DFT results

SnCSi3 in Cm by DFT (r2SCAN) → DOS near E$_F$ (about ±0.4 eV) 0.111 states/eV per atom, highest zone-center phonon frequency of the computed cell 778.1 cm⁻¹
Cu$_2$Ni$_4$Sn$_3$Sb$_3$ in R32, #155 by DFT (r2SCAN) → DOS near E$_F$ (about ±0.4 eV) 0.405 states/eV per atom, highest zone-center phonon frequency of the computed cell 252.7 cm⁻¹, alloy formation enthalpy from the P$\bar{6}$m2 parent compounds Ni$_2$SnSb and Cu$_2$SnSb -2.671 meV atom⁻¹